First-principles data

Crystal, Space group, Method, Average volume per atom [A^3/atom]
GaCoF6, R-3, PBEsol, 11.8